First-principles data

- Bi1 Co1 Sb14 Te24 in #8: r2SCAN+rVV10 shear modulus μ 18 GPa, Young's modulus of elasticity 45 GPa
- F16 Mn24 O32 Si7 Sn1 in #8: r2SCAN+U shear modulus μ 41 GPa, Young's modulus of elasticity 109 GPa
- Au1 Be2 Ru1 in #225: r2SCAN shear modulus μ 113 GPa, Young's modulus of elasticity 288 GPa
- Fe1 Ni1 Sb2 Zr2 in #160: r2SCAN shear modulus μ 81 GPa, Young's modulus of elasticity 204 GPa
- Bi2 Ga1 Se4 in #166: r2SCAN+rVV10 shear modulus μ 17 GPa, Young's modulus of elasticity 43 GPa
- Cu1 Mg3 Sc4 in #123: r2SCAN shear modulus μ 30 GPa, Young's modulus of elasticity 77 GPa
- Pt1 Sb1 Si1 in #61: r2SCAN+rVV10 shear modulus μ 88 GPa, Young's modulus of elasticity 218 GPa
- Hf1 P1 Zr1 in #58: r2SCAN shear modulus μ 81 GPa, Young's modulus of elasticity 206 GPa